Calculated properties

With HSE, we obtain for F at the S position paired with a vacancy of S across the layer in a free-standing 2H-WS2 monolayer (remark: the same atoms are lower as another defect; not checked against measurements) a pair binding energy (neutral defects, energy released on pairing) of 0.18 eV.